Computed values

r²SCAN on r²SCAN+rVV10 geometries gives a surface Hf atom (bonded to 4 F and 4 O; 2.2 Å below the adsorbate-free surface's top heavy atom) beside intact adsorbed XeF2 on surface-fluorinated (-111)-oriented monoclinic HfO2 (fluorine areal density 18.3 nm⁻²) (adsorption density 0.76 nm⁻²) (remark: the surface is metastable, as it has a lower form; a bond of the surface opens) a ground-state q_Bader(Hf) of 2.73 e and a Hf Bader charge (core-hole state, incl. hole charge) of 2.93 e.
r²SCAN predicts that a Hf atom (bonded to 6 O at 1.98 to 2.28 Å; bonded to the added O; 3.0 Å into the amorphous HfO2 from the electrode's outer plane) at interstitial O (1.9 Å into the amorphous HfO2 from the electrode's outer plane) in a stack of amorphous HfO2 layer between (001)-oriented TaN electrodes with an additional 4.8 oxygen atoms per square nanometre (remark: one small model of the interface; the stack has a lower, rebuilt form; includes a wider rearrangement of the stack) has a q_Bader(Hf) in the ground state of 2.68 e and an electron accumulation on the atom upon its core ionization, counted over bands within approx. 1 eV of the Fermi level of 0.48.